First-principles data

crystal & case & method & remark & decadic logarithm of the reverse reaction rate constant, k in s⁻¹, at 250 °C \\
\hline
bare Ru(0001) slab & reaction Ru(dmbd)(CO)3 → C9H9O3Ru* + H* (by C-H scission; Ru(dmbd)(CO)3 = tricarbonyl(2,3-dimethylbutadiene)ruthenium) at a full inhibitor layer of acetylacetone (enol) (bound by Hacac → C5H7O2* + ½ H2; 2.5 per nm²), 1.57 nm² cell, gas at 10 Pa & transition-state theory on rev-vdW-DF2//r2SCAN+rVV10 & not checked against measurements; a product has no bond to the surface, and might desorb; an unconfirmed saddle; its electronic state is in doubt; with estimated vibrations & 6.9 \\
a-Al₂O₃ with an OH site density of 7.2 sites/nm² & reaction O-H* + Mo(PhEt)2 → O-Mo(PhEt)(PhEt·H)* (Mo(PhEt)2 = bis(ethylbenzene)molybdenum) at a full inhibitor layer of (dimethylamino)trimethylsilane (bound by SiMe3(NMe2) + H* → SiC3H9* + C2H7N; 2.7 per nm²), 1.11 nm² cell, gas at 10 Pa & transition-state theory on HSE06-D3(BJ)//r2SCAN+rVV10 & not checked against measurements; a spectator ligand has slipped on or left its metal; one patch of a glass that a learned potential made; the slab has a lower form; with estimated vibrations & 5.4 \\
a-HfO₂ with an OH site density of 6.7 sites/nm² & reaction [C5H7O2]* + Hf(OtBu)4 → OtBu* + [C5H7O2]Hf(OtBu)3* (Hf(OtBu)4 = tetrakis(tert-butoxo)hafnium) at a full inhibitor layer of acetylacetone (enol) (bound by Hacac + OH* → C5H7O2* + H2O; 3.3 per nm²), 1.19 nm² cell, gas at 10 Pa & transition-state theory on HSE06-D3(BJ)//r2SCAN+rVV10 & not checked against measurements; a higher saddle may lie on the way; a product has no bond to the surface, and might desorb; an unconfirmed saddle; one patch of a glass that a learned potential made; with estimated vibrations & -20.5 \\
bare W(110) slab & reaction Hf(MeCp)2Me(OMe) → C14H19HfO* + H* (by C-H scission; Hf(MeCp)2Me(OMe) = methoxo(methyl)bis(methylcyclopentadienyl)hafnium) at a full inhibitor layer of ethanol (bound by EtOH → C2H5O* + ½ H2; 6.7 per nm²), less one molecule per cell,, 1.48 nm² cell, gas at 10 Pa & transition-state theory on r2SCAN+rVV10 & not checked against measurements; a product has no bond to the surface, and might desorb; the reference layer relaxed to a lower form; with estimated vibrations & 3.1 \\